α-cristobalite SiO2(101) with 4.9 single silanols per nm², reaction O-SnMe(NMe2)2* + O3 → O-Sn(NMe2)2(OOOMe)* (oxidant's insertion; following O-H* + SnMe(NMe2)3 → O-SnMe(NMe2)2* + HNMe2; the grafted Sn is bonded to one O of the surface), 1.63 nm² cell; RPBE//r2SCAN+rVV10 (remark: not checked against measurements); reaction energy relative to the separated reactants -1.36 eV
InGaZnO4 in non-crystalline form, reaction Zn-O + CH3OH → Zn-OCH3 + H-O of one molecule with one Zn-O bond, minimum encountered when sampling such bonds; r2SCAN+rVV10 (remark: this method missed its lab check on reaction energies; a learned potential made the glass; the search is unsure in glasses with a metal; the attacked bond doesn't fully break); energy of the product minus that of the free molecule plus the empty glass 0.08 eV
surface reaction SiHF2_ads → SiHF_ads + F_ads on single-crystal Ir(100); rev-vdW-DF2 (remark: not checked against measurements); reaction energy with each species adsorbed separately 0.66 eV
HCOOH(ads) → COOH(ads) + H(ads) on chd-precovered (1.2 nm⁻²) Ru(10-15), 1.69 nm² cell, chd: 1,3-cyclohexadiene; RPBE//rev-vdW-DF2 (remark: not checked against measurements); reaction energy with each species adsorbed separately -0.76 eV
Al(CH3CH(CH2)CH3)3* + NiCl2* → Al(CH3CH(CH2)CH3)3Cl* + NiCl* on the Al-terminated Ni2Al3(10-11) surface; optB88-vdW//rev-vdW-DF2 (remark: this method puts whole depositions too far uphill); reaction energy with each species adsorbed separately -0.16 eV
surface reaction HCN_ads → CN_ads + H_ads on single-crystal Rh(100); r2SCAN+rVV10//rev-vdW-DF2 (remark: not checked against measurements); reaction energy with each species adsorbed separately -0.23 eV
H-saturated Si(100)-(2×1) dimer surface, one H per dimer atom, reaction Si-H* + MnCp2 → Si-Mn(C5H5)* + CpH (ligand exchange on a hydrogen-ended surface), cell cross-section 1.18 nm² parallel to the surface; rev-vdW-DF2//r2SCAN+rVV10 (remark: not checked against measurements; the path was followed in a higher electronic state); pre-desorption reaction energy, from separated reactants to adsorbed products -1.11 eV; energy cost of desorbing the gaseous product from the surface 1.22 eV
amorphous Si3N4 functionalized with NH2 (4.3/nm²) and NH (4.3/nm²), etch step (*N)3Si(NH2) + HF(g) + HF(g) → (*N)3SiF + HF(g) + NH3(g) (HF replacing NH2, with a second HF as the proton's relay), Si center with Si-N distances of 1.72, 1.75, 1.77 and 1.77 Å before reaction, 1.72 Å bond cleaved, 1.16 nm² simulation cell; r2SCAN+rVV10 (remark: not checked against measurements; its edge-sharing tetrahedra may be unusually reactive; one patch of a glass that a learned potential made; one site of one small amorphous model; the surface is metastable, as it has a lower form); E_rxn (non-interacting products minus non-interacting reactants) -1.06 eV; energy change on forming the adsorbed products from the separated reactants -2.01 eV; E(both gaseous products desorbed) − E(both adsorbed) 0.95 eV
reaction MoCp(CO)(NO)* → Mo(CO)(NO)* + (Cp)* on Mo(111); rev-vdW-DF2 (remark: this method puts whole depositions too far uphill); reaction energy with each species adsorbed separately -0.04 eV
clean Ta(110), reaction Me* → CH2* + H* (ligand's decomposition on a metal; following CH4 → Me* + H), cell cross-section 1.23 nm² parallel to the surface; rev-vdW-DF2//r2SCAN+rVV10 (remark: not checked against measurements); net energy change on reaction, ΔE -0.59 eV; ΔEr to the product at the lowest-energy site found -0.83 eV
reaction Hf(MeCp)2N* + H* → Hf(MeCp)N* + MeCpH* on Hf/N-terminated HfN(100), MeCpH: 1-methylcyclopentadiene; r2SCAN+rVV10//rev-vdW-DF2 (remark: this method puts whole depositions too far uphill; an adsorbate's ring lies on the surface, and has nearly left its metal); reaction energy with each species adsorbed separately 0.83 eV
fluorinated β-Ga2O3(010) with 11.6×10¹⁴ F/cm², ligand transfer F* + SiBr(CH3)3 → Br* + SiF(CH3)3, which hands Br to a top Ga atom (originally bonded to 3 F and 2 O), simulation cell with a 1.37 nm² cross-section parallel to the surface; r2SCAN+rVV10 (remark: not checked against measurements; the ligand ends on another atom; the surface is metastable, as it has a lower form); energy of the separated products relative to the separated reactants -0.89 eV; desorption energy of the gaseous reaction product 0.58 eV
clean AlN(10-10), etch step *NH2 + *NH → *N + NH3(g) (NH3 forming from NH2 and a neighbouring NH; once the site has reacted with 3 HBr), computational cell spanning 0.93 nm² in the surface plane; RPBE//r2SCAN+rVV10 (remark: not checked against measurements; the initial surface may have a lower form); ΔEr (final state: separated products) 3.28 eV; reaction energy to the adsorbed products, before desorption 2.61 eV
pristine IrO2(110) surface, etch step CCl4(g) → CCl3 (on 1 Ir) + Cl (on 1 Ir), where the CCl3 is held only through its Cl, with no bond from its C to the surface (CCl4 breaking its C-Cl bond), simulation cell with a 1.20 nm² cross-section parallel to the surface; rev-vdW-DF2//r2SCAN+rVV10 (remark: not checked against measurements; a far lower form of the product probably exists; its electronic state is in doubt); reaction energy from the separated reactants to the product -1.42 eV
GeSe in non-crystalline form, reaction Ge-Se + NH3 → Ge-NH2 + H-Se of one molecule with one Ge-Se bond, for cleavage of one 2.5 Å bond selected for a low transition-state energy, where the attacked Ge has 2 Se neighbors and the departing Se has 2 Ge neighbors, with an Ge–Se–Ge angle of 93°; rev-vdW-DF2 on r2SCAN+rVV10 geometries (remark: the same calculation in r2SCAN+rVV10 missed its lab check on reaction energies; a learned potential made the glass; the attacked bond doesn't fully break); energy of the product minus that of the free molecule plus the empty glass 1.27 eV
Si2H6* → SiH3SiH2* + H* on Cl-precovered Co/Si-terminated CoSi(100) (8.5 Cl/nm²), 1.17 nm² of surface per periodic cell; rev-vdW-DF2 (remark: not checked against measurements; the surface itself rearranges; it may split as it lands; the layer rearranges into a higher form than its reference, and a lower one may exist); reaction energy with each species adsorbed separately 0.56 eV
cleavage of AlH(CH3O)* into Al(CH3O)* + H* on a D0₂₃ ZrAl3(110) slab terminated by Al; RPBE//rev-vdW-DF2 (remark: this method puts whole depositions too far uphill); reaction energy with each species adsorbed separately 0.43 eV
elementary step CH3Cl* + * → CH3* + Cl* on NiAl(100) with Al termination; optB88-vdW//rev-vdW-DF2 (remark: not checked against measurements); reaction energy with each species adsorbed separately -2.73 eV
otherwise H-covered Si(111), reaction F* + H* → HF(g) (recombinative desorption) at two neighbouring top atoms (Si-F and Ge-H), 1.15 nm² cell; RPBE//r2SCAN+rVV10 (remark: not checked against measurements; a state with two lone dangling bonds may have a lower, spin-polarized form); energy of reaction to the separated products 2.65 eV
porous OSG (SiCOH) with CH3/Si = 2/3 (Si27C18O45H54 cell), reaction Si-CH3 + CH3OH → Si-OCH3 + CH4 of one molecule with one Si-CH3 bond, scission of one 1.85 Å bond chosen for its low-energy product, with 3 O and 1 C around the attacked silicon and 3 H and 1 Si around the leaving carbon, whose other bonds lie 111°, 111° and 112° from it; r2SCAN on r2SCAN+rVV10 geometries (remark: the same calculation in r2SCAN+rVV10 missed its lab check on reaction energies; the glass is a bond-switching model); reaction energy (relative to the gas-phase molecule and pristine glass, by-product in the gas phase, negative if exothermic) -1.23 eV
the reaction W(CH3)(CH)* → W(CH3)* + CH* on W(110); rev-vdW-DF2 (remark: this method puts whole depositions too far uphill); reaction energy with each species adsorbed separately 0.15 eV
CH3CCHCCH3* → CH3CCHCCH2* + H* on Al/Cu-terminated θ-CuAl2(101); r2SCAN+rVV10//rev-vdW-DF2 (remark: not checked against measurements; the surface itself rearranges); reaction energy with each species adsorbed separately -0.24 eV
Si3H8* → SiH3SiH2SiH2* + H* on I-precovered, Si-terminated tetragonal MoSi2(112) (5.6 I/nm²), 1.24 nm² of surface per periodic cell; r2SCAN+rVV10//rev-vdW-DF2 (remark: not checked against measurements; the surface itself rearranges; the layer rearranges into a higher form than its reference, and a lower one may exist; the search may have missed a lower arrangement of the layer); reaction energy with each species adsorbed separately -0.13 eV
elementary step SiH2Cl2* → SiH2Cl* + Cl* on the Ni/Si-terminated NiSi(111) surface precovered by 1.3 iPr-amd nm⁻², 1.54 nm² cell, iPr-amd: N,N'-diisopropylacetamidinate; optB88-vdW//rev-vdW-DF2 (remark: not checked against measurements); reaction energy with each species adsorbed separately -1.13 eV